BaAg₂O₂ (I4₁/amd) (+1% biaxial strain parallel to (110)) was studied in PW91, where its elastic strain energy equals 1.230 meV/atom and its half-trace of the in-plane stress tensor (compression negative) equals 1.013 GPa.